* a-Si3N4 slab terminated by NH2 (4.3 nm⁻²) and NH (4.3 nm⁻²), reaction Mo(CO)6 → Mo(CO)5* + CO at a full inhibitor layer of hexafluoroacetylacetone (enol) (bound by Hhfac + NH2* → C5HO2F6* + NH3; 1.7 per nm²), cell footprint 1.16 nm²: optB88-vdW//r2SCAN+rVV10 (remark: not checked against measurements; its edge-sharing tetrahedra may be unusually reactive; one patch of a glass that a learned potential made; the slab has a lower form) transition-state energy (relative to the separated reactants) 1.40 eV, activation barrier (from the adsorbed state) 2.05 eV, shift of the transition-state energy by the inhibitor (inhibited less uninhibited surface, each at its best site) 0.97 eV, reaction energy (from the separated reactants to the adsorbed products) 1.28 eV, reaction energy (from the separated reactants to the separated products) 0.99 eV
* CH3CCH_ad → CH3CC_ad + H_ad on IrSi (011) (Si-terminated, axes b < a < c): r2SCAN+rVV10//rev-vdW-DF2 (remark: not checked against measurements) reaction energy (each species adsorbed separately) 0.38 eV
* antipolar Pbca-ZrO2 with 18.8% of the host cations replaced by cerium, relaxed lattice parameters and positions (zero stress), one Zr26Ce6O64 SQS, no configurational averaging: DFT-LDA (remark: not checked against measurements) energy relative to the polar Pca21 phase 0.7 meV per formula unit
* interstitial O at the (9 -5 -4 -3)/(-3 8 -5 -7) asymmetric grain boundary (77°) of hcp Ru, number 22 of 116 candidate sites, most stable first, ranked by a machine-learned force field, solute areal density 1.09 nm⁻²: DFT (PBEsol) (remark: not checked against measurements) segregation energy from its most stable site in bulk Ru (negative if bound) -1.69 eV
* hydrogen-passivated germanium (001) surface with 2×1 periodicity, neutral B atom on Ge's site, cell cross-section 1.28 nm² parallel to the surface: RPBE//r2SCAN+rVV10 (remark: r2SCAN+rVV10 missed its lab check) segregation energy from the ninth atomic layer to the top atomic layer (negative if favourable) -0.23 eV, segregation energy from the ninth atomic layer to the second atomic layer (negative if favourable) 0.03 eV, segregation energy from the ninth atomic layer to the third atomic layer (between the dimer rows) (negative if favourable) 0.29 eV, segregation energy from the ninth atomic layer to the third atomic layer (under a dimer row) (negative if favourable) -0.06 eV, segregation energy from the ninth atomic layer to the fourth atomic layer (between the dimer rows) (negative if favourable) 0.21 eV, segregation energy from the ninth atomic layer to the fourth atomic layer (under a dimer row) (negative if favourable) -0.12 eV
* bare W(110) surface, surface W atom (bonded to 10 W, and to Si of the adsorbate; level with the adsorbate-free surface's top heavy atom) beside reacted SiHCl3 (split into Cl2HSi (on W) and Cl (on W)), θ = 0.88 nm⁻²: r2SCAN on r2SCAN+rVV10 geometries (remark: other products may be lower) Bader charge of W (ground state) 0.06 e, Bader charge of W (with the core hole, counting its charge) -0.54 e
* Be3Nb (No. 166), geometry optimized at the r²SCAN level: r2SCAN + Boltzmann transport with a constant mean free path (remark: this method missed its lab check) apparent carrier density from the size of the mean Hall coefficient at 295 K 1.49 ×10²² cm⁻³, Hall mobility at 295 K per nm of mean free path 2.19 cm²/(V s)
* [AlMe2(OiPr)]2 adsorbed on hydroxylated α-Al2O3(0001), with 15.3 bridging OH per nm², non-dissociative adsorption, θ = 0.73 nm⁻²: r2SCAN+rVV10 deformation energy of the surface 0.02 eV, deformation energy of the adsorbate 0.10 eV, interaction energy of the deformed adsorbate and surface -1.02 eV, nonlocal dispersion term of the adsorption energy -0.65 eV
* NaGe6As6 (No. 12), relaxed using the r2SCAN functional, b the shortest axis and a the longest: r2SCAN + Boltzmann transport with a constant mean free path (remark: not checked against measurements) transverse orbital magnetoresistance Δρ/ρ (averaged over three axes, with field times mean free path at 100 T nm) 2.1 %, transverse orbital magnetoresistance Δρ/ρ (averaged over three axes, with field times mean free path at 1000 T nm) 61 %, longitudinal orbital magnetoresistance Δρ/ρ (averaged over three axes, with field times mean free path at 100 T nm) 1.0 %, longitudinal orbital magnetoresistance Δρ/ρ (averaged over three axes, with field times mean free path at 1000 T nm) 22 %
* 4H-carborundum (No. 186), F at an interstitial site: r2SCAN meta-GGA Bader charge of the F atom (defect charge +1) -0.81 e, Bader charge of the F atom (defect charge -1) -0.98 e
* monoclinic hafnium(IV) oxide, Au substitutional on Hf, spin magnetic moments of 1 and 0 μB in charge states 0 and -1, respectively: HSE06 + one-dimensional multiphonon theory (remark: one charge is never the lowest (negative U); the host also self-traps holes; from an extrapolated curve; such values missed their lab check badly, and real capture can be far faster) direct multiphonon capture cross-section at 300 K (hole capture at charge -1) 1.2e-14 cm², direct multiphonon capture cross-section at 150 K (hole capture at charge -1) 2.8e-14 cm², direct multiphonon capture cross-section at 450 K (hole capture at charge -1) 7.1e-15 cm², direct multiphonon capture coefficient at 300 K (hole capture at charge -1) 8.1e-08 cm³/s, activation energy of the capture cross-section near 300 K (hole capture at charge -1) -0.03 eV
* zinc-blende gallium(III) antimonide (No. 216), Mg substitutional on Ga: r2SCAN+rVV10 Bader charge of the Mg atom (defect charge -1) 1.54 e
* Te-doped InP (F-43m, 3.1×10²⁰ cm⁻³, 1.56% of P sites substituted), ordered doping with neutral centers, lattice parameters constrained to undoped r2SCAN+rVV10 values, excluding spin-orbit coupling: r2SCAN meta-GGA (remark: the same calculation in HSE06 missed its lab check) theoretical change in the band gap on doping (between the host-like band edges) 0.006 eV
* Mg substituting for Ni at the Σ3 (112)[1-10] symmetric tilt grain boundary in CsCl-type NiAl, one solute atom per 0.80 nm²: r2SCAN meta-GGA (remark: not checked against measurements) Rice-Wang change in the work of separation per solute atom (negative if embrittling) (solute at its most stable site on either fracture surface) -1.93 eV, change in the work of separation per area (solute at its most stable site on either fracture surface) -0.38 J/m², free-surface segregation energy from a substitutional site in bulk NiAl (negative if bound) (solute at its most stable site on either fracture surface) -2.41 eV
* Si–Si bond-breaking reaction between HF2⁻ and Si(SiH3)(SnH3)(OH)-SiH3, a cluster model for SiGeSn, in water, associative attack at 1 molar etchant, with 3 more water molecules included explicitly: ωB97M-V/SMD//B3LYP-D4 (remark: this method missed its lab check; B3LYP-D4 and ωB97M-V disagree, so the saddle may be misplaced) gas-phase electronic part of the Gibbs energy barrier at 25 °C -17.1 kJ/mol, continuum solvation part of the Gibbs energy barrier at 25 °C 50.2 kJ/mol, zero-point part of the Gibbs energy barrier at 25 °C 1.3 kJ/mol, thermal enthalpy part of the Gibbs energy barrier at 25 °C 4.1 kJ/mol, entropic (-TΔS) part of the Gibbs energy barrier at 25 °C 46.4 kJ/mol
* Ag8Ca3 (No. 229), geometry optimized at the r²SCAN level: r2SCAN meta-GGA ballistic conductance per area (across the (001) plane) 0.359 ×10¹⁵ S/m², ballistic conductance per area (across the (110) plane) 0.364 ×10¹⁵ S/m², ballistic conductance per area (across the (111) plane) 0.367 ×10¹⁵ S/m²
* Si(100)-(2×1), with one F on each dimer atom, etch step (*O)2(*SiF)SiF + HF(g) → (*O)2SiF2 + *SiHF (HF breaking the Si-Si dimer bond; O inserted in two of its back bonds), 1.18 nm² cell: HSE06-D3(BJ)//r2SCAN+rVV10 (remark: its k-points omit Γ, so the gap may be too wide) theoretical gap of the thin slab with its surface states (before the step) 2.03 eV, highest occupied level of the slab (before the step, relative to vacuum) -7.16 eV, lowest unoccupied level of the slab (before the step, relative to vacuum) -5.14 eV, theoretical gap of the thin slab with its surface states (at the transition state) 2.09 eV, theoretical gap of the thin slab with its surface states (with the products adsorbed) 2.06 eV
* gas-phase dissociative ionization e⁻ + Mo(NtBu)(NMe2) → Mo(NtBu) + NMe2⁺ + 2 e⁻: r2SCAN-D4//ωB97X-D3(BJ) (remark: not checked against measurements; a ground state's spin is unsure; the ion is taken intact, though it has a lower isomer) thermochemical threshold energy at 0 K 12.42 eV
* isolated neutral C–V diatomic system, lowest-energy state found, with respect to the isolated atoms: scalar-relativistic r2SCAN (remark: not checked against measurements) interaction energy (0.1 Å apart) 10055.9 eV, interaction energy (0.125 Å apart) 7048.4 eV, interaction energy (0.15 Å apart) 5182.6 eV, interaction energy (0.2 Å apart) 3029.1 eV, interaction energy (0.25 Å apart) 1887.6 eV, interaction energy (0.3 Å apart) 1241.0 eV
* C-doped GaAs (F-43m, 8.1×10²⁰ cm⁻³, 3.7% of As sites substituted), periodic dopants in the neutral charge state, lattice vectors of the r2SCAN-relaxed undoped host, spin-orbit effects omitted: LAK on r2SCAN geometries (remark: not checked against measurements) shift of the valence band edge on doping (aligned at the host's cores) 0.039 eV, spectral weight kept by the valence band edge 98 %, share of the valence band edge on C 1.9 %, shift of the conduction band edge on doping (aligned at the host's cores) -0.257 eV, spectral weight kept by the conduction band edge 69 %, share of the conduction band edge on C 6.5 %
* gaseous TaCl5, 10 Pa in N2 diluent (100 Pa): unimolecular rate theory on r2SCAN-D4//PBE0-D3(BJ) (remark: the same calculation in ωB97M-V missed its lab check on main-group rates) log10 of an upper bound on the total one-step unimolecular decomposition rate in s⁻¹ (100 °C) -33.3, log10 of an upper bound on the total one-step unimolecular decomposition rate in s⁻¹ (200 °C) -22.6, log10 of an upper bound on the total one-step unimolecular decomposition rate in s⁻¹ (300 °C) -15.7, log10 of an upper bound on the total one-step unimolecular decomposition rate in s⁻¹ (400 °C) -10.8, temperature at which an upper bound on the total one-step unimolecular decomposition rate reaches 0.01 s⁻¹ 755 °C
* reaction Mo(N(CH3)2)4* → Mo(N(CH3)2)3* + N(CH3)2* on Mo(110) precovered with 9.1 NH per nm², 1.75 nm² of surface per periodic cell: harmonic transition-state theory on r2SCAN+rVV10//rev-vdW-DF2 (remark: the same calculation in rev-vdW-DF2 missed its lab check on clean surfaces' barriers; the barrier may be too high, as the path starts above the reactants' lowest state; the layer rearranges into a higher form than its reference, and a lower one may exist; may be too fast, as any rise to the separated fragments isn't counted) log10 of the reaction probability per collision from the gas (300 °C, if the layer doesn't block it) -1.3
* amorphous SiO2 dried to 1.4 free OH per nm², with strained Si atoms exposed, reaction [C4H9S]* + MoCl5 → Cl* + [C4H9S]MoCl4 at a full inhibitor layer of butanethiol (bound by BuSH → C4H9S* + H*; 0.7 per nm²), cell footprint 1.45 nm²: HSE06-D3(BJ)//r2SCAN+rVV10 (remark: not checked against measurements; an unconfirmed saddle; one patch of a glass that a learned potential made; the slab has a lower form) transition-state energy (relative to the separated reactants) -0.10 eV, activation barrier (from the adsorbed state) 0.94 eV
* one added water molecule (whole or as two hydroxyls) in amorphous In-Ga oxide (In:Ga = 2:1), charge 0, as two hydroxyls, with O bonded to In at 2.12 Å, In at 2.27 Å, In at 2.50 Å, and O bonded to Ga at 1.99 Å, In at 2.12 Å: r2SCAN meta-GGA (remark: a learned potential made the glass) highest harmonic wavenumber of the defect's atoms, with the host held 3521 cm-1, mean Bader charge of that O -1.27 e
* near-interfacial H_i defect in an a-HfO2/a-In2O3 stack, 0.5 Å from interface 2 in a-HfO2, bonded to 1 O for q = +1 and to 2 In for q = -1: r2SCAN meta-GGA (remark: one site in one model; a metastable level in HSE06; its depth differs with its charge; the same calculation in HSE06 missed its lab check) transition level above valence band of amorphous In2O3 (0/-1) 0.76 eV
* gas-phase dissociative electron attachment e⁻ + PMe2(NHtBu) → PMe2 + NHtBu⁻: r2SCAN-D4//ωB97X-D3(BJ) (remark: not checked against measurements) thermochemical threshold energy at 0 K 2.29 eV
* isolated neutral Ar–V diatomic system, lowest state found, impact parameter b = 0, vs. Ecm: scalar-relativistic PBE0 (remark: not checked against measurements) distance of closest approach (at 1000 eV) 0.4758 Å, distance of closest approach (at 3000 eV) 0.314 Å
* indium gallium zinc oxide (InGaZnO4) (No. 10), pair made of a Zn-on-Ga antisite and an O vacancy, no cation disorder, O site with first shell of 2 Ga + 2 Zn at mean distance 1.99 Å, net spin moment 1 μB in charge state 0 and 0 μB in charge state -1: HSE06 + one-dimensional multiphonon theory (remark: one charge is never the lowest (negative U); other routes probably dominate; such values missed their lab check badly, and real capture can be far faster) direct multiphonon capture cross-section at 300 K (hole capture at charge -1) 1.9e-23 cm², direct multiphonon capture cross-section at 450 K (hole capture at charge -1) 3.9e-22 cm², direct multiphonon capture coefficient at 300 K (hole capture at charge -1) 1.5e-16 cm³/s, activation energy of the capture cross-section near 300 K (hole capture at charge -1) 0.18 eV
* Ta- and N-doped o-ZrO2 (Pca2₁), Ta on 12.5% of cation sites and N on 6.25% of anion sites, zero stress, single Zr28Ta4O60N4 SQS, single domain, axis 1 ∥ long axis, axis 3 ∥ P (fluorite reference): HSE06 hybrid DFT (remark: not checked against measurements) elastic constant C44 90 GPa, elastic constant C55 84 GPa, elastic constant C66 122 GPa
* substrate-free 1L-GaSe with one adsorbed Cl atom: HSE06 hybrid DFT highest stable charge 1 e, lowest stable charge -1 e
* gaseous InCl(PH3), name: chloro(phosphine)indium: binary-encounter-Bethe (BEB) theory on Hartree-Fock orbitals with an ωB97M-V threshold (remark: not checked against measurements) total electron-impact ionization cross section at 70 eV 12.4 Å², total electron-impact ionization cross section at 100 eV 11.8 Å², total electron-impact ionization cross section at 200 eV 9.10 Å², total electron-impact ionization cross section at 500 eV 5.31 Å², total electron-impact ionization cross section at 1000 eV 3.23 Å²
* N_O defect in a-In-Ga-Zn-O with a cation ratio of In:Ga:Zn = 2:1:1, oxygen site, original nearest neighbors: Ga 1.79 Å, Zn 1.93 Å, In 2.08 Å: HSE06 (relaxed in HSE06) (remark: a learned potential made the glass; not checked against measurements, and a related check on crystals missed; one site in one model) reaction energy of filling the O vacancy (negative if favourable) (from ½N2, charge 0 when empty and -1 when filled, Fermi level at the conduction band minimum) 0.98 eV, reaction energy of filling the O vacancy (negative if favourable) (from ½N2, charge +2 when empty and -1 when filled, Fermi level at the conduction band minimum) 0.64 eV